{"compound": "α-aluminum oxide", "system": "Pt in an interstitial position (Pt_i), net spin 0 μB at charge 0 and 1 μB at charge -1, in a metastable form at charge 0", "method": "DD-r²SCAN", "remark": "one charge is never the lowest (negative U); one vibration describes it poorly; such values missed their lab check", "HR factor, q = 0, starting at the q = -1 geometry": 57, "1D effective phonon energy ħΩ, charge 0, 0/-1 CCD [meV]": 23, "1D effective phonon energy ħΩ, charge -1, 0/-1 CCD [meV]": 26, "full width at half maximum of the emission band at 0 K for hole capture at charge -1 [eV]": 0.54}